Calculated properties

α-cristobalite SiO2(101) with 2.4 OSiMe3 and 2.4 OH per nm², C atom (in a molecule with no bond to the surface; bonded to 2 H, N and C; one of 4 alike) of intact adsorbed Zr(NEtMe)4, coverage 0.61 per nm² | HSE06 ΔSCF on r2SCAN+rVV10 geometries (remark: its lab check passed, but had no case like this; one of several forms of this termination) | BE(C 1s) relative to E<sub>vac</sub> of the surface prior to adsorption (single-line experimental calibration) 290.22 eV
adsorbed C<sub>2</sub>H<sub>5</sub> on a molybdenum (110) surface already covered with 1.7 ethylbenzene molecules per square nanometer, 1.75 nm² cell, PhEt: ethylbenzene | r2SCAN+rVV10//rev-vdW-DF2 (remark: the same calculation in rev-vdW-DF2 missed its lab check on clean surfaces; the search may have missed a lower arrangement of the layer) | ΔE<sub>form</sub> (ref. CH<sub>4</sub>(g) and H<sub>2</sub>(g)) 0.59 eV
the reaction OH* → H* + O* on Al/Rh-terminated RhAl(110) precovered with 8.9 O per nm², 1.01 nm² cell | optB88-vdW//rev-vdW-DF2 (remark: the same calculation in rev-vdW-DF2 missed its lab check on clean surfaces' barriers; the surface itself rearranges; the barrier may be too high, as the path starts above the reactants' lowest state; the layer rearranges into a higher form than its reference, and a lower one may exist; may include a further rebuilding of the surface) | forward barrier E<sub>a</sub>,fwd, referenced to the adsorbed reactant 1.33 eV
o-HfO<sub>2</sub> [Pca2<sub>1</sub>, #29], Ta<sub>Hf</sub>-Zr<sub>Hf</sub> associate, charge 0, spin 1/2, about C1 symmetry, nucleus: Zr with 7 O at 2.04 to 2.28 Å, part of the defect, 3.77 Å from the atom with the most spin | r2SCAN on HSE06 geometries (remark: not checked against measurements; the electron may be partly the host's own) | ⁹¹Zr nuclear quadrupole coupling constant (NQCC) 18.0 MHz
initially bare cubic TaN(100), then modified (added Cl: 1.3 per nm²), recoil ejection of Cl from the surface, kick along the outward normal to the Cl atom, which has 1 Cl-Ta bond to the surface and is outermost, 0.77 nm² cell at 0 K, one trajectory after a recoil of 4.672 eV | r2SCAN molecular dynamics (remark: the fragment may still share charge with the slab where its flight was stopped) | normal component of the Cl kinetic energy after 10.37 fs 3.98 eV | normal component of the Cl kinetic energy after 22.63 fs 3.01 eV | normal component of the Cl kinetic energy after 36.84 fs 2.24 eV | normal component of the Cl kinetic energy after 50.3 fs 1.83 eV | normal component of the Cl kinetic energy after 67.14 fs 1.53 eV
a single Nb adatom on bare TaC(100), unreacted with the surface | DFT (PBEsol) (remark: the same calculation in r2SCAN+rVV10 missed its lab check; the program warned about an electronic state) | energy released on adsorbing a free atom from vacuum (positive if exothermic) 5.09 eV
Si(111), with one CH3 on each top Si atom, Cl atom (in ClF, which has no bond to the surface; bonded to F) of reacted ClF3 (split into ClF (with no bond to the surface), CH3F (with CH3 from the slab, with no bond to the surface) and F (on Si)), coverage 0.87 per nm² | PBEsol ΔSCF on r2SCAN+rVV10 geometries (remark: other products may be lower; less sure, as electrons probably drifted into a level that the hole pulls down; a charge-transfer final state, so the main line may lie higher) | BE(Cl 2p3/2) relative to E<sub>vac</sub> of the surface prior to adsorption (single-line experimental calibration) 203.50 eV
reaction Hf(NH2)CpCl* → HfCp(NH)Cl* + H* on Hf/N-terminated HfN(100) | harmonic transition-state theory on RPBE//rev-vdW-DF2 (remark: the barrier may be too low, as DFT didn't follow the whole path) | decadic logarithm of the forward rate coefficient in s⁻¹ at 200 °C 5.2 | decadic logarithm of the forward rate coefficient in s⁻¹ at 300 °C 6.6 | decadic logarithm of the forward rate coefficient in s⁻¹ at 400 °C 7.5 | 300 °C reverse rate constant per site at unit coverages, log10(k/s⁻¹) 1.0
c-BN, O<sub>N</sub>-v<sub>N</sub> associate, charge state +1, total spin 1/2, point group approx. Cs | PBEsol on HSE06 geometries (remark: this charge is never the stable one) | total spin-up minus spin-down population of the B atoms 0.80 electrons | total spin-up minus spin-down population of the N atoms 0.16 electrons | total spin-up minus spin-down population of the O atoms 0.04 electrons
the reaction CH2CH* → CH2C* + H* on Si-terminated HfSi(210) (axes b < c < a) | rev-vdW-DF2 | length of the breaking C-H bond in the transition state 1.73 Å | ν<sub>imag</sub> of the transition state (magnitude, slab frozen) 971 cm⁻¹ | q<sub>ads</sub>(TS), net Bader charge -1.61 e | ZPE correction to E<sub>a</sub>,fwd -0.13 eV
a-Ga-Zn-O (cation ratio Ga:Zn = 2:1), Zn atom (bonded to 4 O; 3.44 Å from the defect) at an O vacancy holding one H (charge -1; as H on metal; the missing O was bonded to 3 Ga; nearest metals Ga at 1.5 Å, Ga at 2.0 Å, Zn at 2.7 Å, Ga at 2.8 Å and Zn at 3.4 Å) | DFT (r2SCAN) (remark: not checked against measurements; a learned potential made the glass; metals trap two of the electrons; without the cell's charged background, about 0.2 eV higher per unit of positive charge; with the core hole its sign may differ) | initial-state Zn 1s core-level binding energy shift relative to the Zn average in the defect-free film -0.42 eV | change in the atom's initial-state Zn 1s binding energy on introducing the defect -0.09 eV
reconstructed OH-terminated a-InGaZnO<sub>4</sub> surface, recoil ejection of Ga from the surface, individual trajectory of gallium recoiling perpendicularly outward from 1.74 Å below the slab's highest atom, initial kinetic energy 16.41 eV, 4 Ga–O bonds to the surface, 0 K, 1.16 nm² cell | r2SCAN molecular dynamics (remark: a learned potential made the glass) | atomic-sphere magnetic moment of the Ga at t = 70.52 fs 0.01 μ_B | atomic-sphere magnetic moment of the Ga at t = 87.02 fs 0.01 μ_B | atomic-sphere magnetic moment of the Ga at t = 105.02 fs 0.02 μ_B | atomic-sphere magnetic moment of the Ga at t = 124.52 fs 0.07 μ_B | atomic-sphere magnetic moment of the Ga at t = 148.52 fs 0.12 μ_B
cubic ordered In<sub>0.25</sub>Al<sub>0.75</sub>P [P-43m, #215], Nb<sub>In</sub> center, alloy with an ordered atomic arrangement | hybrid DFT (HSE06) (remark: less sure for a partly filled d or f shell; a charge may not be stable; the host's gap may be too narrow) | trap level E<sub>t</sub> − E<sub>v</sub> (0/−) 2.39 eV | trap depth E<sub>c</sub> − E<sub>t</sub> (0/−) 0.01 eV
one sulfur atom introduced into the amorphous WSi<sub>2</sub> structure, in one cell, at the highest saddle of the easiest endless path, with nearby atoms Si 2.17, W 2.36, W 2.37, Si 2.45, W 2.78 Å away, without zero-point energy | RPBE on rescaled r2SCAN geometries (remark: not checked against measurements; a most stable site has a host atom moved to another place, and a lower one may have been missed; for H in metallic glasses such barriers are mostly above the measured ones; a learned potential made the glass) | diffusivity activation energy (E<sub>a</sub>) 2.80 eV
cubic PtAl [P2<sub>1</sub>3, #198], freestanding 3.1 nm (110) film, 54-atomic-layer slab, Al-terminated on both sides, unrelaxed spacing of 0.65 Å to the subsurface Al/Pt layer, T = 300 K, transport along [1-10] | DFT (r2SCAN) (remark: not checked against measurements) | ballistic Landauer conductance per unit width at μ − E<sub>F</sub> = -0.2 eV 12.1 G₀/nm | ballistic Landauer conductance per unit width at μ − E<sub>F</sub> = -0.1 eV 11.2 G₀/nm | ballistic Landauer conductance per unit width at μ − E<sub>F</sub> = +0.1 eV 10.6 G₀/nm | ballistic Landauer conductance per unit width at μ − E<sub>F</sub> = +0.2 eV 9.68 G₀/nm
In_Si near the a-SiO<sub>2</sub>/a-InGaZnO<sub>4</sub> interface, 2.1 Å from interface 1 in a-SiO<sub>2</sub>, coordinated by 4 O | hybrid DFT (HSE06) (remark: one site in one model; a metastable level; includes a wider rearrangement of the stack; this method missed its lab check; includes rebonding) | vertical charge transition level above the VBM of amorphous InGaZnO<sub>4</sub> (charge 0 → -1) 3.32 eV | reorganisation energy released in charge state -1 after vertical charge transition from 0 2.01 eV | vertical charge transition level above the VBM of amorphous InGaZnO<sub>4</sub> (charge -1 → 0) 0.09 eV | reorganisation energy released in charge state 0 after vertical charge transition from -1 1.21 eV | 1D configuration coordinate offset ΔQ, charge states 0/-1 19.5 amu^½ Å
rutile SnO2 [P42/mnm], vanadium (V, which isn't a vacancy) on Sn's site, net spin 0 μB at charge +1 and 1 μB at charge 0 | DFT (r2SCAN) (remark: this method missed its lab check) | trap level E<sub>t</sub> − E<sub>v</sub> (+/0) 0.79 eV | trap depth E<sub>c</sub> − E<sub>t</sub> (+/0) 0.98 eV
amorphous Si<sub>2</sub>N<sub>2</sub>O surface bearing 1.7 NH<sub>2</sub> groups, 3.4 OH groups and 3.4 NH groups per square nanometer, etch step (*O)SiF3 + H2O(g) → *OH + SiF3(OH)(g) (H2O breaking the last Si-O back bond; once the site has reacted with 2 HF; the site also has a dative bond to *NH2), Si with initial-state bonds to F at 1.64, 1.64 and 1.67 Å, to N at 1.74 Å and to O at 1.77 Å, 1.77 Å bond cleaving, in a 1.18 nm² cell | r2SCAN+rVV10 (remark: not checked against measurements; one patch of a glass that a learned potential made; one site of one small amorphous model; the reference surface relaxed to a lower form; the surface is metastable, as it has a lower form) | reactant adsorption energy (negative if bound) -0.58 eV | reaction energy ΔE at the most favourable site found (isolated reactants to isolated products) -0.01 eV
gaseous SiF(NMe2)2, name: bis(dimethylamido)fluorosilicon | binary-encounter-Bethe (BEB) theory on G0W0 levels//ωB97X-D3(BJ) (remark: not checked against measurements) | Maxwellian electron-impact ionization rate coefficient at T<sub>e</sub> = 2 eV 7.1e-16 m³/s | Maxwellian electron-impact ionization rate coefficient at T<sub>e</sub> = 3 eV 4.7e-15 m³/s | Maxwellian electron-impact ionization rate coefficient at T<sub>e</sub> = 5 eV 2.8e-14 m³/s | Maxwellian electron-impact ionization rate coefficient at T<sub>e</sub> = 10 eV 1.4e-13 m³/s
thermal ALD Ni on Ni(111), pulse sequence NiCl<sub>2</sub> → CH<sub>3</sub>CH<sub>2</sub>I → H<sub>2</sub>, doses: 10 Pa for 2 s then 100 Pa for 10 s then 100 Pa for 10 s, with 5 s purges | a mean-field microkinetic model on optB88-vdW//rev-vdW-DF2 (worse than guessing on published processes) (remark: this model missed its lab check; growth may be false or begin too cold, as the functionals may put it too far downhill; self-limited growth) | net growth per cycle (GPC) of Ni at 200 °C 1.6 atoms/nm² | net growth per cycle (GPC) of Ni at 300 °C 3.2 atoms/nm² | net growth per cycle (GPC) of Ni at 400 °C 4.9 atoms/nm²
3C-SiC [F-43m, #216], Si<sub>i</sub> center, 3C polytype, charge 0, C2v symmetry, local vibrational mode: the 3rd highest of 4, mostly of atoms other than the defect's Si, in a phonon gap | HSE06 at r2SCAN's lattice (remark: its lab check passed, but had no case like this) | harmonic vibrational wavenumber 692 cm⁻¹
ZrSiO4 [I41/amd], P on Si's site next to a vacancy of O, in its lowest form at each charge | DFT (r2SCAN) (remark: the spin is unsure; not checked against measurements) | P<sub>min</sub> (q = -1, E<sub>F</sub> at VBM), lowest principal value of the elastic dipole tensor P<sub>ij</sub> (P > 0 for expansion) -4.7 eV | elastic dipole tensor, middle principal component, q = -1, E<sub>F</sub> at VBM, positive if the defect expands the lattice -1.0 eV | highest principal component of the elastic dipole tensor, P<sub>max</sub> (charge state -1, Fermi level at the valence band maximum, positive for expansion of the host) 1.3 eV
the first transition state in the aqueous cleavage of the Si-H bond of Si(OH)3-H by HF with H3O⁺, 3 further explicit waters, etchant at 1 mol/L, its parts already together, associative path; at this point: Si-F forms and H transfer | B3LYP-D4/C-PCM | Si(central)–H(leaving) bond length 1.460 Å | imaginary-mode frequency ν<sub>i</sub> (magnitude) 245 cm⁻¹ | interatomic distance r(Si-F) for the developing bond 2.181 Å | forming bond–leaving group bond angle 76 deg
Ga dangling bond (backed by two As and one O) with added F near the interface of Al2O3 on Ga-terminated GaAs(001), 0.5 Å from interface 2 on the GaAs side, bottom cation-terminated GaAs(001) surface in contact with Al<sub>2</sub>O<sub>3</sub> | DFT (r2SCAN) (remark: one site in one model; the site was built around H, so may be tight; a lower structure may be missing; not checked against measurements) | dissociation energy for release of a free F atom, defect charge q = 0 in both initial and final states 5.65 eV | fluorine binding energy referenced to the free atom (Fermi energy at the GaAs valence-band maximum, positive if favourable) 5.10 eV | binding energy with respect to free atomic fluorine for a mid-gap Fermi level in GaAs (positive means favourable) 5.53 eV | binding energy relative to an isolated F atom with the Fermi level at the conduction band minimum of GaAs (positive = bound) 5.60 eV
zinc-blende Si<sub>0.5</sub>Ge<sub>0.5</sub>, Au<sub>Si</sub> center, atomically ordered alloy, net magnetization 1 μB/cell (q = 0), 0 μB/cell (q = -1) | DD-r2SCAN (remark: the spin is unsure; such barriers missed their lab check, and real ones can be far lower) | Marcus electron-capture barrier, q = 0 0.71 eV | Marcus activation energy for hole capture by the defect in charge state -1 0.37 eV
zinc-blende ZnTe, N<sub>Te</sub> center, q = -1 | DFT (PBEsol) | N–Zn distance to the 4 nearest Zn neighbors 1.98 Å | k<sub>stretch</sub>(N–Zn) for the 4 nearest Zn atoms 6.2 eV/Å²
aqueous cleavage of the Si-O bond of Si(OH)2-O in the ring Si(OH)2O(SiH2O) (a cluster model of strained SiO2) by F⁻ with NH4⁺, extra explicit H2O: 3, etchant: 1 mol/L, preassociated, mechanism: associative | DLPNO-CCSD(T)/CBS//B3LYP-D4 plus ωB97M-V/SMD solvation (remark: this method missed its lab check) | Gibbs energy change ΔG for forming the prereaction complex from the separated reactants at 25 °C 13.7 kJ/mol | relative Gibbs energy of TS1 (Si-F formation, 25 °C, separated reactants taken as zero) 25.3 kJ/mol | Gibbs energy of the addition intermediate at 25 °C measured from the isolated reactants -33.5 kJ/mol | Gibbs free energy of TS2 (Si–O bond cleavage) relative to the separated reactants at 25 °C -27.7 kJ/mol | G(product complex) − G(separated reactants) at 25 °C -81.2 kJ/mol
wurtzite Al<sub>0.67</sub>Sc<sub>0.33</sub>N(0001) film sandwiched between Ti-terminated TiN(111) electrodes under short-circuit conditions, 8 cation planes thick, ordered alloy with zigzag chains of the rarer cation, rock-salt TiN strained to fit the film, single domain, with Ga in place of all the outermost cations at its top interface, polarized toward the top interface | LDA on r2SCAN+rVV10 geometries (remark: not checked against measurements; the electrode is strained by up to 5.6%; an interface reacted) | change in the top electron barrier on going from the stoichiometric to the off-stoichiometric interface -1.09 eV
cleavage of Al(CH<sub>3</sub>)<sub>2</sub>Cl* into Al(CH<sub>3</sub>)<sub>2</sub>* + Cl* on a RuAl(100) slab terminated by Al and pre-covered by 2.5 acac per nm², 1.61 nm² cell, acac: acetylacetonate | optB88-vdW//rev-vdW-DF2 (remark: the same calculation in rev-vdW-DF2 missed its lab check on clean surfaces' barriers; the saddle has no imaginary mode on a rigid slab) | forward barrier E<sub>a</sub>,fwd, referenced to the adsorbed reactant 1.15 eV
In-Ga-Zn oxide (amorphous, 1:1:2 metal atomic ratio), Zn atom (neighbours O at 1.86, 1.86 and 1.87 Å; nearest metal Zn at 2.93 Å; 2.38 Å from the defect) at an O vacancy (charge +2; the missing O was bonded to 1 Ga and 2 Zn; nearest metals Zn at 2.4 Å, Zn at 2.5 Å, Ga at 3.0 Å, Zn at 3.1 Å and Ga at 3.3 Å) | HSE06 on r2SCAN geometries (remark: such values missed their lab check; a learned potential made the glass) | ⁶⁷Zn C_Q 61.9 MHz | EFG asymmetry parameter η 0.07
amorphous form of Ga<sub>2</sub>O<sub>3</sub>, Ga atom (bonded to 4 O at 1.79 to 1.91 Å), non-defective cell, melt-quench realization 6 | r2SCAN with semicore states (remark: such values missed their lab check; a learned potential made the glass; the sign means little, as η is near 1) | C_Q(⁷¹Ga) -21.7 MHz
gas-phase reaction Ta(NH<sub>2</sub>)<sub>3</sub>Cl<sub>2</sub> + NH<sub>3</sub> → Ta(NH<sub>2</sub>)<sub>4</sub>Cl + HCl | transition-state theory with Eckart tunneling on ωB97M-V//ωB97X-D3(BJ) (remark: this method missed its lab check on rates) | log₁₀ of the rate coefficient in cm³ molecule⁻¹ s⁻¹ at 100 °C in the high-pressure limit -20.1 | log₁₀ of the rate coefficient in cm³ molecule⁻¹ s⁻¹ at 200 °C in the high-pressure limit -18.7 | log₁₀ of the rate coefficient in cm³ molecule⁻¹ s⁻¹ at 300 °C in the high-pressure limit -17.7 | log₁₀ of the rate coefficient in cm³ molecule⁻¹ s⁻¹ at 400 °C in the high-pressure limit -17.1